Computed values

r2SCAN with HSE06 band edges predicts that Li on Mg's site in Ag2MgSiS4 [I-4] (in the growth that favours it most) has a formation energy (charge +1, Fermi level at VBM) of 1.34 eV, a formation energy (charge 0, Fermi level at VBM) of 0.86 eV and a formation energy (charge -1, Fermi level at VBM) of 1.12 eV. r²SCAN predicts that a (010) slab of La4IrO7 [C2/m] (La4IrO7-terminated, with La4IrO7 beneath) has a mean of the two principal surface stresses (tension positive) of 2.1 N/m. HSE06 predicts that a (010) slab of double perovskite Y2CoRuO6 (terminated by 2 O, with Y beneath, from the bulk band edges) has a valence band maximum below the vacuum level of 5.60 eV. r2SCAN+rVV10 with HSE06 band edges predicts that a N substitutional on Te in CuGaTeSe [Cc] (in the growth that favours it most) has a formation energy with the Fermi level at midgap of 2.01 eV.